Simulation summary

* dissociative electron attachment to gas-phase TiOI₂ yielding I⁻ and TiOI: CCSD(T)//ωB97X-D3(BJ) (remark: not checked against measurements; some of this molecule's thresholds have a large triples correction) thermochemical threshold energy at 0 K 0.23 eV